Crystal	Space group	System	Theory	Remark	Result
indium antimonide-IV	No. 63	Ir substituting for In (IrIn) (site 1 of 2), 1-in-12 replacement	HSE06	-	near-Fermi-level density of states (DOS, window half-width ≈ 0.4 eV) 0.346 states/eV per atom
Ge$_{2}$Mg$_{2}$SeS$_{2}$Te	No. 8	-	HSE06	-	formation enthalpy -0.69 eV per atom
(1 0 0)-oriented Ni$_{4}$Cu$_{3}$Al surface	No. 139	t$_{film}$ = 3.6 Å	HSE12s	-	E$_{vac}$ − E$_{F}$ 4.76 eV
(1 1 0)-oriented Mg$_{3}$HfPd$_{4}$ surface	No. 123	t$_{film}$ = 6.9 Å	r2SCAN	-	nearest-neighbor distance averaged over all atoms 2.692 Å; z$_{max}$ − z$_{min}$ of the slab's atomic positions 4.696 Å; shortest nearest-neighbor distance 2.607 Å
Cr$_{12}$SnSi$_{3}$	No. 202	-	r2SCAN	-	near-Fermi-level density of states (DOS, window half-width ≈ 0.4 eV) 0.659 states/eV per atom; E$_{mix}$ (ref. Cr$_{3}$Si and Cr$_{3}$Sn, both Pm$\bar{3}$n) 10.18 meV/atom
Hf$_{2}$Zr$_{2}$TiSe$_{10}$	No. 156	neutral Hf monovacancy (VHf) (site 2 of 2), 45-atom simulation cell	r2SCAN+D3(BJ)	-	average outward breathing displacement of the defect's nearest neighbours -0.091 Å; maximum atomic displacement in the host lattice 0.135 Å
(1 0 0)-oriented CaY$_{2}$As$_{2}$ surface	No. 127	t$_{film}$ = 3.9 Å	r2SCAN+D3(BJ)	-	surface energy γ 1.62 J m⁻²
MnFe$_{3}$N$_{4}$	No. 121	Cu substituting for Mn (CuMn), 1-in-4 replacement	optB88-vdW	-	near-Fermi-level density of states (DOS, window half-width ≈ 0.4 eV) 0.673 states/eV per atom
Ba₄CoTaO₈	Cmmm	-	r2SCAN	-	maximum site-projected spin moment 3.023 μB
Ca$_{4}$BiTe$_{2}$I	No. 139	Sn substituting for Bi (SnBi), 1-in-4 replacement	HSE06	-	total spin magnetic moment of the cell 1 μB; maximum site-projected spin moment 0.383 μB
(1 0 1)-oriented Sr$_{2}$SbBr surface	No. 141	t$_{film}$ = 11.6 Å	HSE06	-	nearest-neighbor distance averaged over all atoms 3.175 Å; z$_{max}$ − z$_{min}$ of the slab's atomic positions 10.08 Å; shortest nearest-neighbor distance 3.081 Å
TaMoCN	P-3m1	P substituting for C, 1 in 8	HSE06	doubtful: it includes the strain energy of another functional's geometry	substitution energy E$_{sub}$ 0.13 eV
TaWSSe3	P-6m2	neutral Se vacancy (site 2 of 3), 36-atom cell	OFR2	-	near-Fermi-level density of states (DOS, window half-width ≈ 0.4 eV) 0.327 states/eV per atom
Ba$_{4}$Si$_{2}$Te$_{5}$S$_{3}$	No. 1	-	r2SCAN	-	mean atomic volume 35.6 Å³ per atom
Cu$_{2}$ZrS$_{3}$	No. 12	-	HSE06	-	unit-cell parameter a 18.43 Å; lattice parameter b 3.765 Å; lattice parameter c 6.678 Å; volumetric mass density 4.530 g/cm^3; nearest-neighbor distance averaged over all atoms 2.302 Å; conventional unit cell angle β 95.48 °
Pd$_{5}$BiSe	No. 123	Ge substituting for Bi (GeBi), 1-in-4 replacement	r2SCAN	-	near-Fermi-level density of states (DOS, window half-width ≈ 0.4 eV) 0.609 states/eV per atom